amorphous aluminum hafnium silicon oxynitride (Al₀.₃₄Hf₀.₃₃Si₀.₃₃O₁.₆₇N₀.₁₀₇) by r2SCAN with HSE06's shift (remark: a learned potential made the glass) -> computed Tauc gap 5.49 eV, refractive index at 633 nm 1.807
a-Si₀.₅₆Al₀.₂₃B₀.₂₁Ox by r2SCAN with HSE06's shift (remark: a learned potential made the glass) -> computed Tauc gap 7.12 eV, refractive index at 633 nm 1.487
a-Ge–Se (44 at.% Ge and 56 at.% Se) by r2SCAN with HSE06's shift (remark: a learned potential made the glass; this method failed a lab check: Tauc gap, between like materials) -> computed Tauc gap 1.14 eV
a-La₀.₅Al₀.₂₄Zr₀.₂Hf₀.₀₆Ox by r2SCAN with HSE06's shift (remark: a learned potential made the glass) -> computed Tauc gap 5.43 eV, refractive index at 633 nm 2.004
amorphous germanium-antimony-selenium (10 at.% Ge, 20 at.% Sb and 70 at.% Se) by r2SCAN with HSE06's shift (remark: a learned potential made the glass; this method failed a lab check: Tauc gap, between like materials) -> computed Tauc gap 1.45 eV
a-HfWOx (Hf:W = 84:16) by r2SCAN with HSE06's shift (remark: a learned potential made the glass) -> computed Tauc gap 4.42 eV, refractive index at 633 nm 2.052
a-Ge–Sb–Te (46 at.% Ge, 16 at.% Sb and 38 at.% Te) by r2SCAN with HSE06's shift (remark: a learned potential made the glass; this method failed a lab check: Tauc gap, between like materials) -> computed Tauc gap 0.318 eV
a-Ge–Te–Se (38 at.% Ge, 39 at.% Te and 23 at.% Se) by r2SCAN with HSE06's shift (remark: a learned potential made the glass; this method failed a lab check: Tauc gap, between like materials) -> computed Tauc gap 0.613 eV